DFT results

With r²SCAN + Landauer transport, we obtain for the Σ13 (510)[001] symmetric tilt grain boundary in CsCl-type RuAl (remark: this method missed its lab check on pure metals' clean boundaries) an ASR (area-specific resistance) of 0.642 fΩ m², a mean electron reflectivity of 45.1 % and a Landauer conductance per unit area of 0.7028 ×10¹⁵ S/m².
With ωB97X-D3(BJ), we obtain for gaseous HfCl3(NH2)⁻ (doublet, anion of: amidotrichlorohafnium) a net spin population on the amido moiety in the Hirshfeld scheme of 0.03.
Calculations on the reaction Sn(tfac)* + Htfac(g) → Sn(tfac)2* + H* (on O) (tfac = trifluoroacetylacetonate) at a top Sn atom (originally bonded to 5 O) on clean (110) facet of rutile-structured SnO2 (in-plane supercell area: 1.29 nm2) with ωB97M-V//r²SCAN+rVV10 (remark: not checked against measurements; a state may be metastable; crowded by its periodic images; sensitive to the slab's thickness) yield a reaction energy for uptake of the ligand of -0.37 eV.
With r²SCAN+rVV10, we obtain for an Na adatom on suspended graphene containing a divacancy (DV) (at its landing site) a Bader charge of Na of 0.91 e, an atomic moment of sodium by Hirshfeld analysis of 0.00 μB, a spin moment of the whole cell (N↑ − N↓) of 0 μB and a shortest sodium–carbon distance of 2.58 angstrom.
With ωB97M-V//ωB97X-D3(BJ), we obtain for gaseous HfCl2(NHMe) (name: dichloro(methylamido)hafnium) (remark: not checked against measurements) an adiabatic electron affinity (EA_a) of 0.88 eV.
With DFT-HSE06, we obtain for a Si DB (back bonds: 2 Ge, 1 Si) near the HfO2/SiO2/Si0.75Ge0.25(001) interface (Si0.75Ge0.25 pseudomorphic to Si) (0.6 Å into the Si0.75Ge0.25 from interface 4, the lower (001) face of Si0.75Ge0.25 against SiO2, total charge +1, reaction: Si-H + H in a bond of the channel → bare Si + H2) (remark: one path at one site in one model; an end point may not be fully relaxed; the path dips below its end; this method missed its lab check) a barrier height for the reverse reaction of 0.20 eV and a total-energy change from initial to final state of 0.57 eV.
Calculations on C_Ga in monoclinic gallium oxide (tetrahedral Ga site, +1 charge state, off-center C, free-carrier scattering neglected, defect concentration 1 × 10²⁰ cm⁻³, directionally averaged) with HSE06 (partly with r²SCAN force constants) + T-matrix and Boltzmann transport (remark: the same calculation in r2SCAN missed its lab check on dopants that give free carriers; the defect's scattering is probably a little low) yield a κL (300 K, defect IFC perturbation only) of 12.9 W m⁻¹ K⁻¹.
Calculations on MoO2Cl2 adsorbed on a full inhibitor layer of 1,2,4-triazole (bound by triazole + NH2* → C2H2N3* + NH3; 3.4 per nm²), less one molecule per cell, on a-Si3N4 surface bearing 4.3 NH2 groups and 4.3 NH groups per nm² (1.16 nm² periodic slab model) with r²SCAN+rVV10 (remark: not checked against measurements; one patch of a glass that a learned potential made; the slab has a lower form) yield a molecular adsorption energy (negative if bound) of -1.45 eV.
With r²SCAN on r²SCAN+rVV10 geometries, we obtain for reacted O3 (split into O2 (on Hf) and O (on Hf and O)) on bare monoclinic HfO2(001) (coverage 0.95 per nm²) (remark: the surface is metastable, as it has a lower form; other products may be lower) a ΔE_vac (adsorbate-covered minus adsorbate-free surface) of 0.32 eV.
With ωB97M-V/SMD//B3LYP-D4, we obtain for the intermediate in the aqueous cleavage of the Ga-As bond of GaCl2(H2O)-AsH2 (a cluster model of GaAs) by water (3 further explicit waters, in pure water, hydrolysis; at this point: with the bond whole and no new group other than water on the metal) a Wiberg bond index (WBI) for the Ga-As bond to the departing group of 0.70, a partial charge on the central Ga from IAO population analysis of 0.86 e and a leaving-arsenic IAO charge of 0.41 e.
Calculations on trimethyl(pyrrolidino)silane adsorbed on amorphous Si2N2O with 1.7 NH2, 3.4 OH and 3.4 NH per nm² (0.85 intact molecules per nm²) with RPBE-D3//r²SCAN+rVV10 (remark: not checked against measurements; one small patch, and a learned potential made the glass; the surface is metastable, as it has a lower form) yield a binding energy to the surface (negative if bound) of -0.94 eV.
With rev-vdW-DF2, we obtain for NH2 on the (10-11) surface of ruthenium (remark: this method missed its lab check) an energy of formation from NH3(g) and H2(g) of -1.01 eV.